crystal & system & functional & result \\
\hline
reactant-complex minimum on the gas-phase potential energy surface for the oxidative addition Rh(CH$_{2}$CHCH$_{2}$)(CO) + HBr → RhH(CH$_{2}$CHCH$_{2}$)Br(CO) & total electron spin 0 & ωB97X-D3(BJ) & scissile Br–H bond distance 1.43 Å; Br-H MBO (bond broken on reaction) 0.95; rhodium–bromine distance for the bond that the reaction forms 2.51 Å; Mayer bond index of the Rh-Br bond that the reaction creates 0.38; rhodium–hydrogen distance for the bond that the reaction forms 3.21 Å; Mayer bond index of the Rh-H bond that the reaction creates 0.00 \\
the transition state of the gas-phase oxidative addition RhH(CO)3 + HBr → RhH2Br(CO)3 & singlet path & ωB97X-D3(BJ) & length of the breaking Br–H bond 1.67 Å; Mayer bond order of the scissile bromine–hydrogen bond 0.50; distance between the Rh and Br atoms of the bond being made 2.62 Å; Mayer bond index for the forming Rh-Br bond 0.55; distance between the Rh and H atoms of the bond being made 1.70 Å; Mayer bond index for the forming Rh-H bond 0.41 \\